Simulation summary

the aqueous cleavage of the Ga-N bond of GaCl2(H2O)-NHGa(OH)2(H2O) (a cluster model of GaN) by OH⁻, 3 further explicit waters, etchant at 1 mol/L, hydrolysis by PBE0-D3(BJ)/SMD//B3LYP-D4 (remark: this method missed its lab check; the change with temperature is unreliable; the metal has fewer neighbors than in many solids, so may react far more easily than its film; the metal may hold too few waters; ωB97M-V's barriers on metals are below measured ones; forms with a further bridge, which can be much lower, were left out) → log10 of the reaction rate per bond in 1/s from the Eyring equation at 80 °C with 1 M etchant 3.3